Calculated properties

Crystal	Theory	Remark	Result
amorphous La-Hf-O-N (cation ratio La:Hf = 89:11, N/(N+O) = 0.34)	r²SCAN with HSE06's shift	a learned potential made the glass	calculated Tauc gap 2.96 eV; refractive index at 633 nm 2.336
melt-quenched amorphous hafnium lanthanum tantalum oxide (Hf0.59La0.3Ta0.11O1.905)	r²SCAN with HSE06's shift	a learned potential made the glass	calculated Tauc gap 5.20 eV; refractive index at 633 nm 2.080
melt-quenched amorphous hafnium aluminum zirconium titanium oxide (Hf0.6Al0.19Zr0.16Ti0.05O1.905)	r²SCAN with HSE06's shift	a learned potential made the glass	calculated Tauc gap 4.81 eV; refractive index at 633 nm 2.049
melt-quenched amorphous Hf20.5Al19.7O38.3N21.5	r²SCAN with HSE06's shift	a learned potential made the glass	calculated Tauc gap 3.77 eV; refractive index at 633 nm 2.159
melt-quenched amorphous Sb-Te-Ge-S (28 at.% Te, 19 at.% Ge and 17 at.% S, balance Sb)	r²SCAN with HSE06's shift	a learned potential made the glass	refractive index at 1550 nm 4.642
melt-quenched amorphous tantalum barium oxide (Ta0.62Ba0.38O1.93)	r²SCAN with HSE06's shift	a learned potential made the glass	calculated Tauc gap 5.10 eV; refractive index at 633 nm 1.922
melt-quenched amorphous hafnium yttrium oxide (Hf0.65Y0.35O1.825)	DFT (r2SCAN)	a learned potential made the glass	ε_s 18.6
melt-quenched amorphous tantalum hafnium strontium oxide (Ta0.44Hf0.32Sr0.24O1.98)	r²SCAN with HSE06's shift	a learned potential made the glass	calculated Tauc gap 4.94 eV; refractive index at 633 nm 2.016